Calculated properties

## S5SeSn3 (R3)
rVV10 results
CBM effective mass: 0.36 mₑ

## Ba2AgN (R3m)
DFT (PBEsol) results
CBM effective mass: 0.24 mₑ

## As2B5Sb3 (Imm2)
GAM results
CBM effective mass: 0.32 mₑ

## AsCsZn (P63/mmc)
DFT (PBEsol) results
CBM effective mass: 0.04 mₑ